Calculated properties

Crystal	Symmetry	System	Theory	Remark	Result
Fe2As (diiron arsenide)	P4/nmm, tetragonal	(001) slab, film thickness 11.6 Å	DFT (PBE)	-	mean density of states in a window of roughly ±0.2 eV centred on EF 0.798 states/eV per atom; spin polarization near EF -43.38 %; largest on-site spin moment 2.439 Bohr magnetons
MgZn4S4Se	R3m, rhombohedral	-	DFT (r2SCAN)	-	lattice parameter a 3.886 Å; c 47.68 Å; ρ_calc 3.938 g cm⁻³; average nearest-neighbor distance ⟨dNN⟩ 2.355 Å; minimum distance between any two atoms 2.327 Å
TaNbAsP	Imm2	Si substituting for P, 20% Si	DFT (PBEsol)	-	lattice parameter a 3.385 Å; unit cell dimension b 3.388 Å; c 11.45 Å; ⟨d⟩ from the doped site to its 6 NNs 2.575 Å; relative change in mean atomic volume 0.635 %
TiWSi4	F222, orthorhombic	-	DFT (PBE)	-	lattice parameter a 4.690 Å; unit cell dimension b 8.306 Å; c 8.581 Å; ρ_calc 6.836 g cm⁻³; average nearest-neighbor distance ⟨dNN⟩ 2.519 Å; mean nearest-neighbour (NN) distance of tungsten for a coordination number of 10 2.675 Å
RuIr	P4/mmm, tetragonal	(110) slab, film thickness 3.8 Å	DFT (PBE)	-	mean density of states in a window of roughly ±0.2 eV centred on EF 1.900 states/eV per atom
Zn5S3Te2	C2	(100) surface, 13.4 Å film	DFT (r2SCAN)	doubtful: it includes the strain energy of another functional's geometry	surface energy per unit area 0.76 J m-2
Sc2Ga2SiO8	C2/m, monoclinic	-	DFT (r2SCAN)	doubtful	directionally averaged hole effective mass (harmonic mean) 2.700 m0
TaTiMo10	I4/mmm, tetragonal	-	DFT (PBE)	-	formation energy from the elements -0.09 eV/atom
Hf2Zr3N5	C2/m	-	MACE-MPA-0 (machine-learned potential)	-	bulk modulus 260 GPa
Fe2Co3Ag3	P4mm, tetragonal	-	DFT (PBE)	doubtful: it includes the strain energy of another functional's geometry	formation energy from the elements 0.26 eV/atom
zincblende SiGe	-	-	GFN1-xTB (tight binding)	-	Debye characteristic temperature from elastic data 384.6 K
SnPtSe4	P-3m1, trigonal	aluminum at the tin position, 1 of 4 replaced	rev-vdW-DF2	-	substitution energy E_sub -1.17 eV